DFT-LDA gives W3Se4STe (P1) (remark: doubtful: it includes the strain energy of another functional's geometry) an energy of mixing from W3S5Te and W3Se5Te in the Cm structure of 2.335 meV/atom.